* SrV2Rh2 (Fddd): PBE magnetic moment 0.0 μB/atom
* VTaO4 (R-3m), on the lattice of LuTaO4: PBE magnetic moment 0.3 μB/atom
* VCr$_{2}$AlO$_{6}$ (R3, no. 146): HSE06 (remark: not the ground state) magnetic moment 0.8 μB/atom
* Re$_{2}$S$_{3}$Te (P3m1, no. 156): PBE+D3(BJ) magnetic moment 0.1 μB/atom